Task: estimate the SevenNet-0+D3(BJ) (machine-learned potential) result for trigonal Ga2In2Se3Te (#156).
Answer: arithmetic mean of the Voigt and Reuss shear moduli 10.95 GPa, modulus of elasticity (Hill average) 29.06 GPa, C11 59.31 GPa, C12 26.82 GPa, C13 13.44 GPa and C33 37.77 GPa

Q: What does GGA-PBEsol give for orthorhombic GaInPSb (#25) (constrained to the InGaAsSb lattice)?
A: The arithmetic mean of the Voigt and Reuss shear moduli is 28.96 GPa and the modulus of elasticity (Hill average) is 71.16 GPa.

Task: estimate the PET-MAD-S 1.6 (machine-learned potential) result for cubic Fe (#225).
Answer: arithmetic mean of the Voigt and Reuss shear moduli 150.1 GPa, modulus of elasticity (Hill average) 374.5 GPa, C11 370.6 GPa, C12 184.8 GPa, C44 207.2 GPa and polycrystalline Poisson's ratio ν (Hill average) 0.247
As measured, Fe (Im-3m) has a Young's modulus of 210 GPa (welded) and a Poisson's ratio of 0.288 (300 K). As measured, Fe (bcc, Im-3m) has a shear modulus of 81.6 GPa.

Task: estimate the PET-OMat-S+D3(BJ) (machine-learned potential) result for trigonal ordered In0.25Ga0.75Se (#156).
Answer: arithmetic mean of the Voigt and Reuss shear moduli 18.15 GPa, modulus of elasticity (Hill average) 45.40 GPa, C11 84.00 GPa, C12 24.18 GPa, C13 10.87 GPa and C33 38.18 GPa

Task: estimate the GFN1-xTB (tight binding) result for Cu2ClBr (Amm2) (remark: doubtful: it relaxed to a cell whose proportions differ from the given one's by over 8%).
Answer: arithmetic mean of the Voigt and Reuss shear moduli 9.34 GPa, modulus of elasticity (Hill average) 26.78 GPa, polycrystalline Poisson's ratio ν (Hill average) 0.433, polycrystalline longitudinal sound velocity 3.854 km s⁻¹ and polycrystalline shear wave velocity 1.326 km s⁻¹

Q: What does PET-OMat-S (machine-learned potential) give for orthorhombic Ni2Pd3PtFe2 (#38)?
A: The arithmetic mean of the Voigt and Reuss shear moduli is 73.34 GPa, the modulus of elasticity (Hill average) is 189.3 GPa, the polycrystalline Poisson's ratio ν (Hill average) is 0.290, the polycrystalline longitudinal sound velocity is 4.673 km s⁻¹, the polycrystalline shear wave velocity is 2.539 km s⁻¹ and the ΘD (elastic) is 353.6 K.

Q: What does GGA-PBEsol give for trigonal ordered CdS0.5Se0.5 (#156) (constrained to the Hg2SSe lattice)?
A: The arithmetic mean of the Voigt and Reuss shear moduli is 16.74 GPa, the modulus of elasticity (Hill average) is 45.10 GPa, the C11 is 72.85 GPa, the C12 is 40.12 GPa and the C13 is 33.62 GPa.

Task: estimate the PET-OMAD-S (machine-learned potential) result for rhombohedral Sn2CGe (#160).
Answer: arithmetic mean of the Voigt and Reuss shear moduli 33.98 GPa, modulus of elasticity (Hill average) 88.29 GPa, C11 110.6 GPa, C12 46.96 GPa, C13 49.01 GPa and C33 156.7 GPa

Task: estimate the PET-OMat-S (machine-learned potential) result for tetragonal AlLa6Sb (#123).
Answer: arithmetic mean of the Voigt and Reuss shear moduli 21.66 GPa, modulus of elasticity (Hill average) 55.31 GPa, C11 58.54 GPa, C12 30.11 GPa, C13 32.69 GPa and C33 64.10 GPa

Q: What does MEAM (force field) give for MnFeCo2 (I-4m2) (remark: not the ground state)?
A: The arithmetic mean of the Voigt and Reuss shear moduli is 66.00 GPa, the modulus of elasticity (Hill average) is 177.8 GPa, the C11 is 250.4 GPa, the C12 is 173.2 GPa, the C13 is 163.4 GPa and the C33 is 238.8 GPa.

Q: What does PET-MAD-S 1.6 (machine-learned potential) give for trigonal Al2GaAs3 (#156)?
A: The arithmetic mean of the Voigt and Reuss shear moduli is 39.99 GPa and the modulus of elasticity (Hill average) is 100.1 GPa.

Q: What does SevenNet-0 (machine-learned potential) give for cubic IrY (#221) (constrained to the LuIr lattice)?
A: The arithmetic mean of the Voigt and Reuss shear moduli is 37.75 GPa, the modulus of elasticity (Hill average) is 105.8 GPa, the C11 is 207.0 GPa, the C12 is 164.2 GPa, the C44 is 55.20 GPa and the polycrystalline Poisson's ratio ν (Hill average) is 0.401.

Task: estimate the MACE-MPA-0 (machine-learned potential) result for tetragonal Ni7Co2Fe2Cr (#115).
Answer: arithmetic mean of the Voigt and Reuss shear moduli 107.9 GPa, modulus of elasticity (Hill average) 275.1 GPa, C11 304.0 GPa, C12 152.1 GPa, C13 154.6 GPa and C33 301.4 GPa

Q: What does Stillinger-Weber (force field) give for trigonal ZnCd3Se2Te2 (#156)?
A: The arithmetic mean of the Voigt and Reuss shear moduli is 21.88 GPa, the modulus of elasticity (Hill average) is 57.10 GPa, the C11 is 81.32 GPa, the C12 is 35.32 GPa, the C13 is 31.18 GPa and the C33 is 81.48 GPa.

Q: What does PET-OMat-S (machine-learned potential) give for CrTiVN3 (P-3m1)?
A: The arithmetic mean of the Voigt and Reuss shear moduli is 130.4 GPa, the modulus of elasticity (Hill average) is 333.5 GPa, the C11 is 423.4 GPa, the C12 is 162.0 GPa, the C13 is 183.6 GPa and the C33 is 360.6 GPa.

Q: What does MACE-MPA-0 (machine-learned potential) give for orthorhombic Co2PdB (#62)?
A: The arithmetic mean of the Voigt and Reuss shear moduli is 66.99 GPa, the modulus of elasticity (Hill average) is 181.8 GPa, the polycrystalline Poisson's ratio ν (Hill average) is 0.357, the polycrystalline longitudinal sound velocity is 5.708 km s⁻¹, the polycrystalline shear wave velocity is 2.694 km s⁻¹ and the ΘD (elastic) is 411.2 K.

Task: estimate the MACE-MPA-0 (machine-learned potential) result for monoclinic Ni3PtSiGe3 (#6).
Answer: arithmetic mean of the Voigt and Reuss shear moduli 53.95 GPa, modulus of elasticity (Hill average) 142.7 GPa, polycrystalline Poisson's ratio ν (Hill average) 0.322, polycrystalline longitudinal sound velocity 4.761 km s⁻¹, polycrystalline shear wave velocity 2.438 km s⁻¹ and ΘD (elastic) 336.5 K

Task: estimate the MACE-MPA-0 (machine-learned potential) result for cubic ordered Ta0.5Nb0.5Co2 (#216).
Answer: arithmetic mean of the Voigt and Reuss shear moduli 77.16 GPa, modulus of elasticity (Hill average) 209.1 GPa, C11 331.0 GPa, C12 195.2 GPa and C44 84.03 GPa

Task: estimate the MACE-MPA-0 (machine-learned potential) result for Ru2FeNi (C2/m).
Answer: arithmetic mean of the Voigt and Reuss shear moduli 110.2 GPa, modulus of elasticity (Hill average) 282.4 GPa, polycrystalline Poisson's ratio ν (Hill average) 0.281, polycrystalline longitudinal sound velocity 5.941 km s⁻¹, polycrystalline shear wave velocity 3.277 km s⁻¹ and ΘD (elastic) 464.7 K

Q: What does MACE-MPA-0 (machine-learned potential) give for tetragonal NiFeMn2 (#123)?
A: The arithmetic mean of the Voigt and Reuss shear moduli is 63.93 GPa, the modulus of elasticity (Hill average) is 164.9 GPa, the C11 is 166.3 GPa, the C12 is 98.70 GPa, the C13 is 122.9 GPa and the C33 is 156.5 GPa.

Task: estimate the PET-OMat-S (machine-learned potential) result for trigonal Al3CuAg (#156).
Answer: arithmetic mean of the Voigt and Reuss shear moduli 20.73 GPa, modulus of elasticity (Hill average) 57.67 GPa, C11 131.0 GPa, C12 81.65 GPa, C13 56.29 GPa and C33 144.3 GPa

Q: What does rev-vdW-DF2 give for hexagonal MoSeTe (#187)?
A: The arithmetic mean of the Voigt and Reuss shear moduli is 33.42 GPa, the modulus of elasticity (Hill average) is 80.45 GPa, the C11 is 151.4 GPa, the C12 is 35.85 GPa and the C13 is 12.40 GPa.

Q: What does r2SCAN+D3(BJ) give for ZrTe2 (Pa-3)?
A: The arithmetic mean of the Voigt and Reuss shear moduli is 25.12 GPa, the modulus of elasticity (Hill average) is 67.15 GPa, the E − E_1T is 297.2 meV/atom, the polycrystalline Poisson's ratio ν (Hill average) is 0.337, the polycrystalline longitudinal sound velocity is 4.000 km s⁻¹ and the polycrystalline shear wave velocity is 1.985 km s⁻¹.

Task: estimate the PET-OMat-S (machine-learned potential) result for monoclinic ordered CoGe0.25Si0.75 (#6).
Answer: arithmetic mean of the Voigt and Reuss shear moduli 85.14 GPa and modulus of elasticity (Hill average) 219.9 GPa